DFT results

Q: What does PBEsol give for interstitial Mg in β-Si3N4 in P63/m (in the lowest form on its migration path) (remark: not checked against measurements)?
A: The ΔV_rel (q = +2, E_F = E_V) is 2.3 Å^3 and the ΔV_rel (q = +2, E_F = E_C) is 6.5 Å^3.

Q: What does RPBE give for nitrogen at an interstitial site (N(i)) in iron (Fe) in Im-3m (ferromagnetic state, most favorable site, N–Fe coordination number 6) (remark: rough, from a coarse k-mesh)?
A: The defect relaxation volume is 11.6 Å^3.

Q: What does PBEsol on HSE06 geometries give for the fluorine–vacancy complex (F(i)–Vac(Ga)) in gallium nitride (GaN) (charge -1, spin 1/2, about C1 symmetry, nucleus: N with 4 Ga at 1.94 to 1.96 Å, 2.93 Å from the atom with the most spin)?
A: The isotropic part of the nitrogen-14 hyperfine tensor is 3.00 MHz, the ¹⁴N dipolar HFCC A_dip (A∥ = A_iso + 2A_dip) is 1.88 MHz, the ¹⁴N quadrupole coupling constant e²qQ/h is -0.17 MHz and the atomic spin population (Voronoi partitioning) is 0.034 electrons.

Task: estimate the ωB97M-V//ωB97X-D3(BJ) result for the gas-phase dissociative ionization e⁻ + TiCp(NH2)2 → TiCp(NH2)⁺ + NH2 + 2 e⁻ (remark: not checked against measurements).
Answer: thermochemical threshold at 0 K 9.86 eV

Q: What does rev-vdW-DF2 give for a lone Rh adatom on H/Si(111) with every first-layer Si atom bearing one H (surface reaction allowed) (remark: the same calculation in r2SCAN+rVV10 missed its lab check; it reacts with the surface, and a lower structure may well be missing)?
A: The adsorption energy relative to the isolated gas-phase atom (positive = exothermic) is 4.82 eV.

Task: estimate the HSE06 on r²SCAN+rVV10 geometries result for t-phase Hf0.5Zr0.5O2 (space group P42/nmc) with 6.25 cation% Al and 6.25 cation% Ta (0 GPa, Hf14Zr14Al2Ta2O64 quasirandom supercell, single configuration) (remark: the same calculation in r2SCAN+rVV10 missed its lab check; the tetragonal cell is distorted, and is tetragonal only on average).
Answer: energy relative to the polar orthorhombic Pca2_1 phase 10.1 meV per formula unit

Q: What does r²SCAN give for a Ga atom (bonded to 5 O; 3.36 Å from the defect) at an O vacancy holding one H (charge +1; as H on metal; the missing O was bonded to 1 In and 2 Ga; nearest metals Ga at 1.7 Å, Ga at 1.9 Å, In at 2.2 Å, Ga at 3.4 Å and In at 3.4 Å) in amorphous oxide with a metal composition of In:Ga:Zn = 1:4:1 (remark: such values missed their lab check; a learned potential made the glass)?
A: The ⁷¹Ga NMR quadrupolar coupling parameter C_Q is -13.2 MHz and the EFG tensor asymmetry is 0.39.

Q: What does ωB97X-D3(BJ) give for gaseous IrH(SiH3)(acac)(cod) (acac: acetylacetonate, cod: 1,5-cyclooctadiene)?
A: The dipole moment μ is 3.90 D.

Task: estimate the r²SCAN result for O_i defect in amorphous In-Ga-Zn oxide, cation ratio In:Ga:Zn = 1:3:2 (at a site where it rests at charge 0 as a peroxide ion, with O bonded to Ga at 1.88 Å, Zn at 2.08 Å, and O bonded to Ga at 1.84 Å) (remark: a learned potential made the glass; not checked against measurements, and a related check on crystals missed; the RPA puts such levels lower in energy; one site in one model).
Answer: charge-state transition level (0/2-) under the CBM 1.12 eV

Task: estimate the harmonic transition-state theory on r²SCAN+rVV10//rev-vdW-DF2 result for the fragmentation of surface-bound MoO(NH2)Cl2 into surface-bound MoOCl2 and NH2 on the (001) face of beta-Mo2N terminated by molybdenum and nitrogen (remark: the same calculation in rev-vdW-DF2 missed its lab check on barriers).
Answer: log10 of the forward rate constant in s⁻¹ at 200 °C -0.4, log10 of the forward rate constant in s⁻¹ at 300 °C 2.0, log10 of the forward rate constant in s⁻¹ at 400 °C 3.7 and log10(k_rev/s⁻¹) at 300 °C, per site at unit coverages 8.9

Task: estimate the r²SCAN result for the pair of off-center substitutional O atoms on Ni sites in nickel monoaluminide (NiAl) in Pm-3m (CsCl-type lattice, 108-site simulation cell, r(O–O) = 2.36 Å, nominal site separation 2.86 Å, coordination shells of 4 Al around one O and 4 Al + 1 Ni around the other, sharing 2 host atoms) (remark: not checked against measurements; may include binding to the vacancy beside O; the interaction reaches far, so further shells and periodic images may matter).
Answer: binding energy E_b (positive values indicate an attractive interaction) 0.827 eV

Q: What does r²SCAN+rVV10 give for the reaction [C4H12NSi]* + Ru(acac)2(CO)2 → [C4H12NSi]Ru(acac)2(CO)* + CO (Ru(acac)2(CO)2 = bis(acetylacetonato)dicarbonylruthenium) at a full inhibitor layer of bis(dimethylamino)dimethylsilane (bound by SiMe2(NMe2)2 + H* → SiC4H12N* + C2H7N; 2.1 per nm²) on amorphous SiO2 surface with an OH density of 4.1 nm⁻² (surface cell area 1.45 nm²) (remark: one patch of a glass that a learned potential made; the slab has a lower form)?
A: The Bader charge of the reacting N atom at the transition state is -1.40 e, the Bader charge of the reacting Ru atom at the transition state is 1.32 e and the Bader charge of the reacting C atom at the transition state is 1.20 e.